Calculated properties

gas–solid reaction Ir(CH2CHCH2)3(g) + 3/2 CH3OH(g) → Ir(s) + 3 CH3CHCH2(g) + 3/2 HCHO(g), written per Ir(CH2CHCH2)3 molecule / optB88-vdW//rev-vdW-DF2 (remark: this method missed its lab check, putting depositions too far uphill) / electronic energy of reaction -0.62 eV / reaction Gibbs energy at 200 °C with all gaseous species at partial pressures of 1 bar -2.59 eV / reaction Gibbs energy at 300 °C with all gaseous species at partial pressures of 1 bar -2.96 eV / reaction Gibbs energy at 400 °C with all gaseous species at partial pressures of 1 bar -3.32 eV
reaction 5 Ti(CH3)2Cp2(g) + 13 SiH3N(CH3)2(g) → Ti5Si3(s) + 10 cyclo[CH(SiH3)CHCHCHCH](g) + 13 CH3NCH2(g) + 5 C2H4(g) + 16 H2(g) / RPBE//rev-vdW-DF2 (remark: this method missed its lab check, putting depositions too far uphill) / electronic energy of reaction 21.63 eV / reaction Gibbs energy at 200 °C with all gaseous species at partial pressures of 1 bar 0.75 eV / reaction Gibbs energy at 300 °C with all gaseous species at partial pressures of 1 bar -2.85 eV / reaction Gibbs energy at 400 °C with all gaseous species at partial pressures of 1 bar -6.47 eV
the reaction NiCp2(g) + 43/2 O3(g) → Ni(s) + 10 CO2(g) + 7/2 H2(g) + 43/2 O2(g) + 3/2 H2O(g) / RPBE//rev-vdW-DF2 (remark: this method missed its lab check, putting depositions too far uphill) / electronic energy of reaction -76.34 eV / reaction Gibbs energy at 200 °C with all gaseous species at partial pressures of 1 bar -85.69 eV / reaction Gibbs energy at 300 °C with all gaseous species at partial pressures of 1 bar -87.61 eV / reaction Gibbs energy at 400 °C with all gaseous species at partial pressures of 1 bar -89.49 eV
reaction Co(acac)2(g) + 16 H2O(g) → Co(s) + 10 CO2(g) + 23 H2(g), acac: acetylacetonate / optB88-vdW//rev-vdW-DF2 (remark: this method missed its lab check, putting depositions too far uphill) / electronic energy of reaction 7.76 eV / reaction Gibbs energy at 200 °C with all gaseous species at partial pressures of 1 bar -4.91 eV / reaction Gibbs energy at 300 °C with all gaseous species at partial pressures of 1 bar -6.67 eV / reaction Gibbs energy at 400 °C with all gaseous species at partial pressures of 1 bar -8.50 eV
reaction MoF5(g) + 27/4 SiH2I2(g) → MoSi2(s) + 1/4 SiF4(g) + 4 SiFI3(g) + 1/2 SiHI3(g) + 13/2 H2(g) / rev-vdW-DF2 (remark: this method missed its lab check, putting depositions too far uphill) / electronic energy of reaction -7.14 eV / reaction Gibbs energy at 200 °C with all gaseous species at partial pressures of 1 bar -8.40 eV / reaction Gibbs energy at 300 °C with all gaseous species at partial pressures of 1 bar -8.62 eV / reaction Gibbs energy at 400 °C with all gaseous species at partial pressures of 1 bar -8.87 eV
the reaction 4 HfCpCl3(g) + 4 SiH2I2(g) → HfSi2(s) + 3 HfCl4(g) + 2 SiI4(g) + 10 C2H2(g) + 4 H2(g) / r²SCAN+rVV10//rev-vdW-DF2 (remark: this method missed its lab check, putting depositions too far uphill) / electronic energy of reaction 26.31 eV / reaction Gibbs energy at 200 °C with all gaseous species at partial pressures of 1 bar 17.49 eV / reaction Gibbs energy at 300 °C with all gaseous species at partial pressures of 1 bar 15.88 eV / reaction Gibbs energy at 400 °C with all gaseous species at partial pressures of 1 bar 14.26 eV
reaction CoH(PF3)4(g) + 2 SiH3CH3(g) → CoSi2(s) + 4 PF3(g) + 5/2 H2(g) + 2 CH4(g) / RPBE//rev-vdW-DF2 (remark: this method missed its lab check, putting depositions too far uphill) / electronic energy of reaction -0.47 eV / reaction Gibbs energy at 200 °C with all gaseous species at partial pressures of 1 bar -4.22 eV / reaction Gibbs energy at 300 °C with all gaseous species at partial pressures of 1 bar -4.94 eV / reaction Gibbs energy at 400 °C with all gaseous species at partial pressures of 1 bar -5.65 eV
reaction Ti(N(CH3)2)2Cl2(g) + 3 SiH3Cl(g) → TiSi2(s) + 2 CH3NCH2(g) + SiCl2(g) + 4 H2(g) + 3 HCl(g) / rev-vdW-DF2 (remark: this method missed its lab check, putting depositions too far uphill) / electronic energy of reaction 6.16 eV / reaction Gibbs energy at 200 °C with all gaseous species at partial pressures of 1 bar 2.09 eV / reaction Gibbs energy at 300 °C with all gaseous species at partial pressures of 1 bar 1.36 eV / reaction Gibbs energy at 400 °C with all gaseous species at partial pressures of 1 bar 0.61 eV
reaction WF6(g) + 3 chd(g) → W(s) + 3 C6H6(g) + 6 HF(g), chd: 1,3-cyclohexadiene / rev-vdW-DF2 (remark: this method missed its lab check, putting depositions too far uphill) / electronic energy of reaction 2.19 eV / reaction Gibbs energy at 200 °C with all gaseous species at partial pressures of 1 bar -1.22 eV / reaction Gibbs energy at 300 °C with all gaseous species at partial pressures of 1 bar -1.88 eV / reaction Gibbs energy at 400 °C with all gaseous species at partial pressures of 1 bar -2.55 eV
reaction MoO2(acac)2(g) + 6 SiH(CH3)3(g) → Mo(s) + 5 Si(CH3)3(OH)(g) + 3 CHCCCH(g) + SiO(g) + 7 H2(g) + CH4(g), acac: acetylacetonate / r²SCAN+rVV10//rev-vdW-DF2 (remark: this method missed its lab check, putting depositions too far uphill) / electronic energy of reaction 13.95 eV / reaction Gibbs energy at 200 °C with all gaseous species at partial pressures of 1 bar 5.66 eV / reaction Gibbs energy at 300 °C with all gaseous species at partial pressures of 1 bar 4.20 eV / reaction Gibbs energy at 400 °C with all gaseous species at partial pressures of 1 bar 2.72 eV
conversion of 5 gaseous MoI4, 3 gaseous SiCl4 and 6 gaseous H2 into solid Mo5Si3, 10 gaseous I2 and 12 gaseous HCl / rev-vdW-DF2 (remark: this method missed its lab check, putting depositions too far uphill) / electronic energy of reaction 10.70 eV / reaction Gibbs energy at 200 °C with all gaseous species at partial pressures of 1 bar 5.87 eV / reaction Gibbs energy at 300 °C with all gaseous species at partial pressures of 1 bar 4.90 eV / reaction Gibbs energy at 400 °C with all gaseous species at partial pressures of 1 bar 3.95 eV
reaction 4 Al(CH3CH(CH2)CH3)3(g) + TiCpCl3(g) → TiAl(s) + 3 AlCl(g) + 12 CH3C(CH2)CH3(g) + 5/3 CH3CCH(g) + 31/6 H2(g) / RPBE//rev-vdW-DF2 (remark: this method missed its lab check, putting depositions too far uphill) / electronic energy of reaction 11.90 eV / reaction Gibbs energy at 200 °C with all gaseous species at partial pressures of 1 bar -2.18 eV / reaction Gibbs energy at 300 °C with all gaseous species at partial pressures of 1 bar -4.73 eV / reaction Gibbs energy at 400 °C with all gaseous species at partial pressures of 1 bar -7.28 eV
reaction Cu(acac)2(g) → Cu(s) + 15/8 CH3CCH(g) + 2 CH2CO(g) + 3/8 CO2(g) + 5/4 H2O(g), acac: acetylacetonate / rev-vdW-DF2 (remark: this method missed its lab check, putting depositions too far uphill) / electronic energy of reaction 5.67 eV / reaction Gibbs energy at 200 °C with all gaseous species at partial pressures of 1 bar 1.66 eV / reaction Gibbs energy at 300 °C with all gaseous species at partial pressures of 1 bar 0.92 eV / reaction Gibbs energy at 400 °C with all gaseous species at partial pressures of 1 bar 0.18 eV
reaction TiCl4(g) + 2 (CH3)3CNH2(g) → TiN(s) + CH3C(CH2)CH3(g) + CH3C(CH3)NH(g) + CH3(g) + 4 HCl(g) / r²SCAN+rVV10//rev-vdW-DF2 (remark: this method missed its lab check, putting depositions too far uphill) / electronic energy of reaction 5.68 eV / reaction Gibbs energy at 200 °C with all gaseous species at partial pressures of 1 bar 2.22 eV / reaction Gibbs energy at 300 °C with all gaseous species at partial pressures of 1 bar 1.64 eV / reaction Gibbs energy at 400 °C with all gaseous species at partial pressures of 1 bar 1.05 eV
reaction Cu(P(CH3)3)(acac)(g) + 3 Al(CH3)3(g) → CuAl2(s) + Al(acac)(CH3)2(g) + P(CH3)3(g) + 7 CH3(g), acac: acetylacetonate / rev-vdW-DF2 (remark: this method missed its lab check, putting depositions too far uphill) / electronic energy of reaction 9.71 eV / reaction Gibbs energy at 200 °C with all gaseous species at partial pressures of 1 bar 6.13 eV / reaction Gibbs energy at 300 °C with all gaseous species at partial pressures of 1 bar 5.51 eV / reaction Gibbs energy at 400 °C with all gaseous species at partial pressures of 1 bar 4.89 eV
the reaction Rh(acac)3(g) + 69/4 O2(g) → Rh(s) + 15 CO2(g) + 21/2 H2O(g), acac: acetylacetonate / RPBE//rev-vdW-DF2 (remark: this method missed its lab check, putting depositions too far uphill) / electronic energy of reaction -70.82 eV / reaction Gibbs energy at 200 °C with all gaseous species at partial pressures of 1 bar -75.26 eV / reaction Gibbs energy at 300 °C with all gaseous species at partial pressures of 1 bar -76.22 eV / reaction Gibbs energy at 400 °C with all gaseous species at partial pressures of 1 bar -77.19 eV
reaction ScCp2Cl(g) + 5/2 SiH3N(CH3)2(g) → ScSi(s) + 25/4 C2H4(g) + SiH3Cl(g) + 5/2 HCN(g) + 1/2 SiH4(g) / rev-vdW-DF2 (remark: this method missed its lab check, putting depositions too far uphill) / electronic energy of reaction 8.35 eV / reaction Gibbs energy at 200 °C with all gaseous species at partial pressures of 1 bar 2.87 eV / reaction Gibbs energy at 300 °C with all gaseous species at partial pressures of 1 bar 1.82 eV / reaction Gibbs energy at 400 °C with all gaseous species at partial pressures of 1 bar 0.79 eV
reaction Pt(MeCp)(CH3)3(g) + 13 O2(g) → Pt(s) + 9 CO2(g) + 8 H2O(g) / RPBE//rev-vdW-DF2 (remark: this method missed its lab check, putting depositions too far uphill) / electronic energy of reaction -53.95 eV / reaction Gibbs energy at 200 °C with all gaseous species at partial pressures of 1 bar -55.12 eV / reaction Gibbs energy at 300 °C with all gaseous species at partial pressures of 1 bar -55.43 eV / reaction Gibbs energy at 400 °C with all gaseous species at partial pressures of 1 bar -55.75 eV
the reaction 4 ZrCpCl3(g) + 6 H2(g) + 2 SiH4(g) → ZrSi2(s) + 3 ZrCl4(g) + 10 C2H4(g) / RPBE//rev-vdW-DF2 (remark: this method missed its lab check, putting depositions too far uphill) / electronic energy of reaction 0.98 eV / reaction Gibbs energy at 200 °C with all gaseous species at partial pressures of 1 bar 0.32 eV / reaction Gibbs energy at 300 °C with all gaseous species at partial pressures of 1 bar -0.06 eV / reaction Gibbs energy at 400 °C with all gaseous species at partial pressures of 1 bar -0.40 eV
reaction Co(acac)2(g) → Co(s) + 9/2 C(s) + 2 CO2(g) + 7/2 CH4(g), acac: acetylacetonate / rev-vdW-DF2 (remark: this method missed its lab check, putting depositions too far uphill) / electronic energy of reaction -2.98 eV / reaction Gibbs energy at 200 °C with all gaseous species at partial pressures of 1 bar -6.06 eV / reaction Gibbs energy at 300 °C with all gaseous species at partial pressures of 1 bar -6.64 eV / reaction Gibbs energy at 400 °C with all gaseous species at partial pressures of 1 bar -7.20 eV
reaction Ni(CH2CHCH2)Cp(g) → Ni(s) + 11/2 C(s) + 5/2 CH4(g) / rev-vdW-DF2 (remark: this method missed its lab check, putting depositions too far uphill) / electronic energy of reaction -4.39 eV / reaction Gibbs energy at 200 °C with all gaseous species at partial pressures of 1 bar -5.11 eV / reaction Gibbs energy at 300 °C with all gaseous species at partial pressures of 1 bar -5.25 eV / reaction Gibbs energy at 400 °C with all gaseous species at partial pressures of 1 bar -5.38 eV
the reaction Ru(Me-amd)2(CO)2(g) + 17/2 O2(g) → Ru(s) + 6 CO2(g) + 4 HCN(g) + 7 H2O(g), Me-amd: N,N'-dimethylacetamidinate / r²SCAN+rVV10//rev-vdW-DF2 (remark: this method missed its lab check, putting depositions too far uphill) / electronic energy of reaction -28.86 eV / reaction Gibbs energy at 200 °C with all gaseous species at partial pressures of 1 bar -34.13 eV / reaction Gibbs energy at 300 °C with all gaseous species at partial pressures of 1 bar -35.17 eV / reaction Gibbs energy at 400 °C with all gaseous species at partial pressures of 1 bar -36.20 eV
reaction 40/13 ZrAl3(s) + Zr(N(CH3)2)4(g) → 17/13 Al4C3(s) + 4 AlN(s) + 53/13 ZrC(s) + 12 H2(g) / rev-vdW-DF2 (remark: this method missed its lab check, putting depositions too far uphill) / electronic energy of reaction -10.34 eV / reaction Gibbs energy at 200 °C with all gaseous species at partial pressures of 1 bar -18.18 eV / reaction Gibbs energy at 300 °C with all gaseous species at partial pressures of 1 bar -19.25 eV / reaction Gibbs energy at 400 °C with all gaseous species at partial pressures of 1 bar -20.35 eV
the reaction 7.17 W(s) + W(CO)6(g) → 0.1277 W17O47(s) + 6 WC(s) / rev-vdW-DF2 (remark: this method missed its lab check, putting depositions too far uphill) / electronic energy of reaction -12.24 eV / reaction Gibbs energy at 200 °C with all gaseous species at partial pressures of 1 bar -10.44 eV / reaction Gibbs energy at 300 °C with all gaseous species at partial pressures of 1 bar -10.03 eV / reaction Gibbs energy at 400 °C with all gaseous species at partial pressures of 1 bar -9.62 eV
reaction Sc(Me-amd)Cp2(g) + 3 AlH3(N(CH3)3)(g) → Al3Sc(s) + 30/11 CpH(g) + 24/11 N(CH3)3(g) + 31/11 HCN(g) + 89/11 H2(g), Me-amd: N,N'-dimethylacetamidinate / optB88-vdW//rev-vdW-DF2 (remark: this method missed its lab check, putting depositions too far uphill) / electronic energy of reaction 9.45 eV / reaction Gibbs energy at 200 °C with all gaseous species at partial pressures of 1 bar 0.74 eV / reaction Gibbs energy at 300 °C with all gaseous species at partial pressures of 1 bar -0.81 eV / reaction Gibbs energy at 400 °C with all gaseous species at partial pressures of 1 bar -2.36 eV
conversion of 2 gaseous Ni(CH2CHCH2)2 and 3 gaseous SiH2Cl2 into solid Ni2Si, 2 gaseous SiHCl3 and 4 gaseous CH3CHCH2 / RPBE//rev-vdW-DF2 (remark: this method missed its lab check, putting depositions too far uphill) / electronic energy of reaction -4.93 eV / reaction Gibbs energy at 200 °C with all gaseous species at partial pressures of 1 bar -5.50 eV / reaction Gibbs energy at 300 °C with all gaseous species at partial pressures of 1 bar -5.68 eV / reaction Gibbs energy at 400 °C with all gaseous species at partial pressures of 1 bar -5.85 eV